DFT results

At the DFT-PBEsol level, Co substituting for Cu at the (211) twin boundary in θ-CuAl2 (1.36 solute atoms per nm²) (remark: not checked against measurements; may include another fault beside the boundary) shows a most-stable-site segregation energy, bulk CuAl2 same-site reference, negative when bound of -0.29 eV.